| Compound | Symmetry | System | Theory | Remark | Result |
|---|---|---|---|---|---|
| C-doped m-HfO₂ (P21/c), 3.12% of anion sites substituted, with 3.12% compensating O vacancies | - | stress-free, Hf32C2O60 cell | r²SCAN+rVV10 | - | monoclinic β angle 99.8 °; average volume per cation 34.61 Å3 |
| gas-phase ligand exchange Rh(Me-amd)(CO)2 + Al(CH3)3 → Rh(CH3)(CO)2 + Al(Me-amd)(CH3)2 | - | Me-amd: N,N'-dimethylacetamidinate | PW6B95-D3(BJ)//ωB97X-D3(BJ) | not checked against measurements | 298 K reaction enthalpy -11.5 kJ/mol |
| bare (111)-oriented copper surface | - | C atom (in a molecule with no bond to the surface; bonded to 2 H, C and Si) of intact adsorbed Si(nPr)Cl3, coverage 1.14 per nm² | RPBE ΔSCF on r²SCAN+rVV10 geometries | its lab check passed, but had no case like this; at best metastable, as a reacted form is lower | BE(C 1s) relative to the Fermi edge with single-line experimental calibration 284.62 eV |
| amorphous In-Ga-Zn-O (In:Ga:Zn = 2:3:1) | - | metal with a share of the trapped electrons at interstitial H (charge -1; with two electrons trapped on metals) | r²SCAN ΔSCF | not checked against measurements; a learned potential made the glass; some sites may ionize in a larger cell; some sites include a lasting rearrangement of the glass; most sites are probably less stable than at charge +1 | Zn 2p binding energy shift scatter (1σ, 4 sites where the selected atom is Zn) 0.40 eV |
| OsAl | Pm-3m | Pt_{Os} | RPBE on r²SCAN geometries | not checked against measurements | defect formation energy of dissolved Pt, chemical potentials fixed by bulk Pt and bulk Os -1.55 eV |
| boron nitride | F-43m | V_{N}, net spin 1 μB at charge 0 and 0 μB at charge -1 | HSE06 hybrid DFT | - | trap level E_t − E_v (-1/0) 4.71 eV; trap depth E_c − E_t (-1/0) 1.07 eV |
| lone carbon adatom on bare cubic-phase TaN(100) with a distorted structure | - | - | rev-vdW-DF2 | a soft, vacancy-free slab, unlike the real crystal | nearest-neighbor Ta distance at the saddle point of the minimum-barrier hop 2.02 Å; z_TS − z_top(clean) for the lowest-barrier hop 1.04 Å; q_Bader at the saddle point of the easiest hop -0.92 e; Hirshfeld spin moment (absolute value) of the diffusing adatom at the top of the lowest hopping barrier 0.00 μ_B |
| beryllium telluride | F-43m | in shear on (111) along [1-10], other stresses relaxed | HSE06 on r²SCAN geometries | on a coarse k-mesh that may miss the band edges | bandgap at the r2SCAN peak stress 0.77 eV |